Calculated properties

* magnesium orthotitanate (space group R3m): r²SCAN density ρ 3.56 g/cm3, energy relative to competing phases 58 meV/atom, atomisation energy per atom 5.89 eV per atom [measured: Mg2TiO4 (spinel, Fd-3m): density = 3.53 g/cm³ (X-ray density)]
* MgMoTe2Br2 (space group P3m1): rev-vdW-DF2 density ρ 5.65 g/cm3, energy relative to competing phases 39 meV/atom
* HfTa3C4 (space group R-3m): r²SCAN density ρ 14.00 g/cm3, energy relative to competing phases 1 meV/atom, atomisation energy per atom 8.39 eV per atom, density of states at the Fermi level 0.27 per eV per atom
* 2H-TaS2 (space group P63/mmc): vdW-DF3-opt2 density ρ 7.17 g/cm3, density of states at the Fermi level 0.79 per eV per atom [measured: density = 6.86 g/cm³ (hexagonal)]
* ErScO3 (space group R3c), no spin: r²SCAN density ρ 6.84 g/cm3
* Rh2CdH2 (space group I4/mmm): r²SCAN density ρ 10.42 g/cm3, energy relative to competing phases 87 meV/atom, atomisation energy per atom 3.34 eV per atom, density of states at the Fermi level 0.42 per eV per atom
* MoO3·2H2O (space group P1): r²SCAN+rVV10 density ρ 2.81 g/cm3, energy relative to competing phases 15 meV/atom, atomisation energy per atom 4.42 eV per atom [measured: H2MoO4(H2O) (P21/c): density = 3.1 g/cm³ (298 K)]
* Ca3La2Ge3O12 (space group Ia-3d): r²SCAN density ρ 4.76 g/cm3, energy relative to competing phases 79 meV/atom, atomisation energy per atom 5.79 eV per atom